According to r2SCAN, cubic Cs$_{2}$SCl$_{6}$ in Fm$\bar{3}$m has a ΔE$_{f}$ of -1.2 eV/atom.
According to r2SCAN, trigonal La$_{2}$Pd$_{3}$NiAl$_{2}$ in P3m1 has a ΔE$_{f}$ of -0.8 eV/atom.
According to r2SCAN+D4, orthorhombic Be$_{2}$CdSe$_{2}$Te in Cmc2$_{1}$ has a ΔE$_{f}$ of -0.7 eV/atom.
At the PET-OMat-S (machine-learned potential) level, orthorhombic La$_{2}$P in Pnnm shows a ΔE$_{f}$ of -1.0 eV/atom.
According to r2SCAN, tetragonal CdGeN$_{2}$ in I$\bar{4}$2d has a ΔE$_{f}$ of -0.1 eV/atom.
According to LDA, TiV2RuN2 in Imm2 (remark: doubtful: it includes the strain energy of another functional's geometry) has a ΔE$_{f}$ of -1.0 eV/atom.
According to vdW-DF-cx, trigonal VSi$_{5}$C$_{6}$ in P3m1 (remark: doubtful: it includes the strain energy of another functional's geometry) has a ΔE$_{f}$ of -0.2 eV/atom.
According to MACE-MPA-0 (machine-learned potential), orthorhombic Ag$_{3}$PS$_{4}$ in Pmn2$_{1}$ has a ΔE$_{f}$ of -0.2 eV/atom.
According to HSE06, monoclinic Y$_{4}$AsSbBi$_{2}$ in P2/m has a ΔE$_{f}$ of -1.4 eV/atom.
According to r2SCAN+rVV10, triclinic TaNb$_{2}$Ru$_{3}$Ni$_{3}$Cu$_{3}$ in P$\bar{1}$ has a ΔE$_{f}$ of -0.2 eV/atom.
At the rVV10 level, SiAsS in P-1 shows a ΔE$_{f}$ of -0.3 eV/atom.
At the PBEsol level, cubic MgLuYAl in F$\bar{4}$3m shows a ΔE$_{f}$ of -0.3 eV/atom.
According to r2SCAN+rVV10, trigonal AlLaNi$_{2}$As$_{2}$ in P$\bar{3}$m1 has a ΔE$_{f}$ of -0.8 eV/atom.
According to rVV10, HfZr2S3Se3 in P3m1 has a ΔE$_{f}$ of -1.5 eV/atom.
According to LDA, CsIrS2 in R-3m (remark: doubtful: it includes the strain energy of another functional's geometry) has a ΔE$_{f}$ of -0.5 eV/atom.
At the PBEsol level, rhombohedral MgCd$_{4}$Te$_{5}$ in R3m shows a ΔE$_{f}$ of -0.5 eV/atom.